DFT results

Task: estimate the r2SCAN+D3(BJ) result for monoclinic ordered Al0.25Ga0.75Te0.5S0.25Se0.25 (space group Cm) (remark: doubtful: it includes the strain energy of another functional's geometry).
Answer: energy relative to the composition-weighted average of AlGa3Te3Se and AlGa3S3Se in their P3m1 forms 22.27 meV per atom